Simulation summary

HSE06+SOC run on Au3NbTe4 (space group P-43m) finished: intrinsic thermopower at 900 K with a scattering rate proportional to the density of states = 787 uV/K